Formula & System & Theory & Remark & Result \\
\hline
interstitial hydrogen near the HfO2/Si(001) heterointerface & 0.3 Å into the Si from interface 1, the upper (001) face of Si against HfO2, bonded to 1 O at charge +1, bonded to 2 Hf at charge -1 & r2SCAN & one site in one model; a lower state of another sort isn't counted; its depth differs with its charge; the same calculation in HSE06 missed its lab check & effective electron correlation energy, U_eff, of the defect in charge state 0 -3.03 eV \\
clean Mo(110) surface & Si atom (bonded to N and 3 C) of intact adsorbed SiMe3(NMe2), surface coverage 0.89 nm⁻² & r2SCAN on r2SCAN+rVV10 geometries & at best metastable, as a reacted form is lower & Bader atomic charge q(Si) in the electronic ground state 2.84 e \\
AlMe3 adsorbed on fluorinated β-Ga2O3(010), with 2.9 terminal F and 8.7 bridging F per nm² & coverage 0.73 per nm², intact & r2SCAN+rVV10 & partly dissociated, with a bond stretched by over 18%; the surface is metastable, as it has a lower form; at best metastable, as a reacted form is lower in r2SCAN+rVV10 & surface preparation energy (distortion to the adsorption geometry) 1.57 eV; adsorbate deformation energy 2.43 eV; adsorbate-slab interaction energy, excluding deformation energies -6.13 eV; change in nonlocal dispersion energy on adsorption -0.38 eV \\
breaking of the H–I bond of surface-bound HI, giving H* and I*, on Ru(0001) predosed to 5.9 I per nm² & 1.02 nm² of surface per periodic cell & rev-vdW-DF2 & this method missed its lab check on clean surfaces' barriers; the clean surface's value is doubtful; the saddle is mainly another motion than the bond's breaking & ΔETS relative to the clean surface (gas-phase reference for both) 0.23 eV \\
Ir(111), with a quarter layer of O in fcc hollows (2×2) & surface Ir atom (bonded to 9 Ir, and to 2 C of the adsorbate; 1.0 Å below the adsorbate-free surface's top heavy atom) beside intact adsorbed hexafluorobutadiene, coverage 0.98 per nm² & r2SCAN+rVV10 & at best metastable, as a reacted form is lower; a bond of the surface opens & d_min(Ir–Ir) 2.70 Å; d_max(Ir–Ir) 2.88 Å; shortest Ir(surface)–C(adsorbate) bond length 2.10 Å; Ir-C bond length to adsorbate (max) 2.21 Å \\
low quartz (silica) & N incorporated on the O sublattice, charge 0, spin 1/2, about C1 symmetry, nucleus: O with 2 Si at 1.61 Å, 2.69 Å from the atom with the most spin, the lower in isotropic coupling's size of 2 such & PBEsol on HSE06 geometries & - & isotropic part of the ¹⁷O hyperfine tensor -2.59 MHz; b(¹⁷O) in A∥ = a + 2b -1.50 MHz; eQV_zz/h at the ¹⁷O nucleus -5.02 MHz; net spin within the atom's Voronoi cell 0.008 electrons \\
indium phosphide (InP) & Au incorporated on the In sublattice & DD-RSH-CAM & spin-orbit coupling matters here, and is left out; may be too deep; less sure for a partly filled d or f shell & acceptor ionization energy (0/1−) 0.52 eV; (0/1−) thermodynamic transition level below the conduction band edge 0.93 eV; (1−/2−) thermodynamic transition level above the valence band edge 0.92 eV; (1−/2−) thermodynamic transition level below the conduction band edge 0.53 eV \\
silicon (Si) & substitutional Ag, charge 0, spin 1/2, about Cs symmetry, nucleus: Si with 4 Si at 2.34 to 2.36 Å, 6.73 Å from the atom with the most spin, mean of 3 alike & PBEsol on HSE06 geometries & not the lowest state that a search found; not HSE06's ground state; may be spin-contaminated; sensitive to the k-mesh & net spin within the atom's Voronoi cell -0.021 electrons \\